{"formula": "an N vacancy near the interface of Al2O3 on GaN(0001)", "case": "0.9 Å into the GaN from interface 2, the N face, (000-1), of GaN against Al2O3", "xc": "HISS", "remark": "one site in one model; includes a wider rearrangement of the stack; a lower state of another sort isn't counted; the same calculation in HSE06 missed its lab check", "thermodynamic charge transition level ε(+3/+1) referenced to the GaN valence band maximum [eV]": 0.96}